First-principles data

crystal	symmetry	functional	minimum interatomic distance [Å]
Ge2Bi2Se5	Cm	r²SCAN	2.523
monoclinic Ga2In2BAs5	Cm	HSE	2.091